First-principles data

r²SCAN+D4 gives a sheet of Mg2Al2Se3Te2 (space group P-3m1) (1 layer) an E$_{form}$ of -1.03 eV atom⁻¹.